formula	space group	case	functional	remark	result
Cu2ZnO2	P41212	-	r2SCAN	-	density ρ 6.20 g cm⁻³; E_compound − E_competing phases 59 meV atom⁻¹; atomization energy per atom 3.89 eV/atom
rhombohedral Li2TiMoO6	R3	-	r2SCANh	without LO-TO splitting	highest optical phonon frequency at Γ 923 cm^-1
orthorhombic HfTi2O6	Pbcn	temperature: 300, mass of: Ti, mass: 178.5	Boltzmann equation in r2SCAN, with Ti's mass set to 178.5	-	wave-like tunneling fraction of the lattice thermal conductivity at 300 K from the Boltzmann transport equation in r2SCAN with the mass of one element altered 27.00 %; r2SCAN BTE 4ph share of heat-carrying phonon scattering at T = 300 K with mass substitution on one element 12.0 %; mean free path above which phonons carry half of the heat at 300 K (Boltzmann transport equation, r²SCAN, altered mass for one element) 4.5 nm; κ_L along a at 300 K (BTE, r2SCAN, one element's mass modified) 2.64 W/m·K; b-axis lattice thermal conductivity at 300 K (BTE, r2SCAN) with the atomic mass of one element changed 1.89 W/m·K; r²SCAN Boltzmann transport lattice thermal conductivity κ_lat along c at 300 K with an artificial mass for one element 3.11 W/m·K
Al32O47	P2	-	r2SCAN	-	bulk modulus B_0 250 GPa
eskolaite (Cr2O3)	-	temperature: 300, grain: 20	Boltzmann equation in r2SCAN+U	-	average phonon linewidth-to-frequency ratio at 300 K from the Boltzmann transport equation with r2SCAN+U 0.45 %; off-diagonal share of the phonon thermal conductivity at 300 K in an r2SCAN+U BTE calculation 0.34 %
rhombohedral ZnGe2Se	R3m	-	r2SCAN+rVV10	-	density ρ 5.29 g cm⁻³; E_compound − E_competing phases 124 meV atom⁻¹; atomization energy per atom 3.42 eV/atom
rhombohedral ordered MgSe0.75S0.25	R3m	-	HSE06	-	computed minimum direct energy gap 3.69 eV; computed SOC-corrected band gap 3.55 eV
tetragonal Ti6C2N	P4_2/mnm	-	r2SCAN	-	magnetization M 0.00 Bohr magnetons per atom
tetragonal ZnHf2S4	P-4m2	-	r2SCAN, for the best-conducting or the mean polarisation	above a zero of ε1 at 1.80 eV that is too damped to count	energy of the lowest-lying plasmon mode for the most conducting or the mean polarization 19.80 eV
cubic Ba3Nb4O12	Im-3m	spin-orbit: if heavy	r2SCAN	-	ρ_ph(300 K) along the best-conducting direction (r2SCAN, SOC-corrected where applicable) 18.99 micro-ohm cm; resistivity along the most resistive direction divided by that along the least resistive (r²SCAN, any spin-orbit correction included) 1.00; phonon-limited electrical resistivity at 77 K from the Ziman formula 0.89 micro-ohm cm; phonon-limited TCR at 300 K (r2SCAN, including any SOC correction) 0.494 % per K; Drude relaxation time at 300 K (r2SCAN, with any spin-orbit correction) 19.9 fs; ω_p (r2SCAN + SOC correction, if any) 3.60 eV
hexagonal Mg2CoH6	P6_3mc	-	r2SCAN	-	smallest eigenvalue of the plasma frequency tensor 2.77 eV; ω_p,mid/ω_p,max (principal values) 1; flat-surface absorptance averaged over the solar spectrum 62 %; T_vis (daylight, 200 nm thick film) 1 %; −Re(ε)/Im(ε) at a wavelength of 555 nm 0.00; reflectivity R(λ = 555 nm) 20 %
rhombohedral MgTiVB2N2	R3m	-	r2SCAN	-	average volume per atom 8.9 A^3/atom
tetragonal Pd5InAs	P4/mmm	-	r2SCAN	-	average volume per atom 16.2 A^3/atom
pyrochlore Sc2Si2O7	Fd-3m	(110) surface	r2SCAN	-	surface energy γ 1.36 J m⁻²
hexagonal Hf3Al3C5	P6_3/mmc	-	r2SCAN	-	density ρ 8.61 g cm⁻³; E_compound − E_competing phases -4 meV atom⁻¹; atomization energy per atom 6.92 eV/atom; D(E_F) 0.07 per eV per atom
tetragonal Be3SiP2Se2(113)	P-4m2	-	r2SCAN	-	surface energy γ 1.01 J m⁻²
Sr3Al2Ge2	Immm	-	r2SCAN	-	room-temperature resistivity 63.8 micro-ohm cm
monoclinic LiGaO2	Cm	-	a calculation of effective masses (r2SCAN on HSE06's structure, without spin-orbit coupling)	-	DOS effective mass of electrons m_de 0.50 m_0; valence-band DOS effective mass 3.16 m_0; ⟨m_h*⟩ 2.55 m_0; smallest vertical gap to the next band up among states near the conduction band edge 0.48 eV; electron effective mass in the lightest direction 0.37 m_0; electron effective mass in the heaviest direction 1.10 m_0
rhombohedral Pb10Hf3Sn7O30	R3	-	r2SCAN+rVV10	-	formation enthalpy -2.01 eV/atom
cubic ScHS	P2_13	-	r2SCAN	-	formation enthalpy -1.45 eV/atom
cubic MnCoAs	F-43m	-	r2SCAN	-	formation enthalpy -0.25 eV/atom
monoclinic CuCdAuSiTe4	Pc	-	AMSET without the carriers' screening of phonons (r2SCAN's bands fitted to HSE06's, with spin-orbit coupling)	-	POP share of the total electron scattering rate at 300 K (pure crystal) 94 %; AMSET peak σS² along the most favourable axis divided by σS² along the least favourable axis at equal n-type doping and 300 K 1.3; AMSET power factor at 300 K and optimal electron doping along the most favourable axis 7.1 μW/(cm K²); electrical conductivity at an electron concentration of 10¹⁹ cm⁻³ and 300 K (AMSET) 730 S/cm; electron mobility at n = 10¹⁹ cm⁻³ and 300 K (AMSET) 455 cm² V⁻¹ s⁻¹
InN	Pnma	-	r2SCAN	-	magnetization M 0.00 Bohr magnetons per atom
tetragonal CsBa2Bi2O7(001)	I4/mmm	-	PBEsol	-	surface energy γ 0.35 J m⁻²